Computed values

Sr2Tl3GaP4 (Cm) by LDA (remark: doubtful: it includes the strain energy of another functional's geometry) -> ΔH_mix relative to SrGa2P2 (R-3m) and SrTl2P2 (R-3m) 10.85 meV per atom